DFT results

Within transition-state theory on ωB97M-V//r2SCAN+rVV10, the reaction O-H* + O-Si(SiCl3)Cl2* → (O)2Si(SiCl3)Cl* + HCl (later ligand exchange; following O-H* + Si2Cl6 → O-Si(SiCl3)Cl2* + HCl; the grafted Si is bonded to one O of the surface; SiCl3 = trichlorosilyl) on Si(100)-(2×1) with one OH and one H per dimer, all OH on the same side of the dimer row (surface supercell of 1.18 nm²) (remark: r2SCAN+rVV10 missed its lab check on barriers; may be largely strain) is found to have a log10 of the rate constant of crossing the barrier in s⁻¹ (100 °C) of -2.4, a log10 of the rate constant of crossing the barrier in s⁻¹ (200 °C) of 0.5, a log10 of the rate constant of crossing the barrier in s⁻¹ (300 °C) of 2.4 and a log10 of the rate constant of crossing the barrier in s⁻¹ (400 °C) of 3.7. Within transition-state theory on HSE06-D3(BJ)//r2SCAN+rVV10 with a ωB97M-V cluster correction, the reaction SbH3(g) → SbH2* + H* (dissociative adsorption) at the two atoms of one dimer (bare Ge and bare Ge) on Si(001)-(2×1) with all other surface sites capped by H (surface supercell of 2.36 nm²) (remark: r2SCAN+rVV10 missed its lab check on barriers) is found to have a log10 of the rate constant of crossing the barrier in s⁻¹ (from the adsorbed state, 800 °C) of 8.8 and a log10 of the rate constant of crossing the barrier in s⁻¹ (from the adsorbed state, 1000 °C) of 9.3. Within transition-state theory on HSE06-D3(BJ)//r2SCAN+rVV10 with a ωB97M-V cluster correction, the reaction O-H* + O-WCl4* → (O)2WCl3* + HCl (later ligand exchange; following O-H* + WCl5 → O-WCl4* + HCl; the grafted W is bonded to one O and one OH of the surface) on amorphous SiO2 with 4.1 OH per nm² (1.45 nm² cell) (remark: r2SCAN+rVV10 missed its lab check on barriers; a higher saddle may lie on the way; a lower path may exist; one patch of a glass that a learned potential made; the products lie above the transition state) is found to have a log10 of the rate constant of crossing the barrier in s⁻¹ (100 °C) of 3.8, a log10 of the rate constant of crossing the barrier in s⁻¹ (200 °C) of 5.7, a log10 of the rate constant of crossing the barrier in s⁻¹ (300 °C) of 6.9 and a log10 of the rate constant of crossing the barrier in s⁻¹ (400 °C) of 7.7.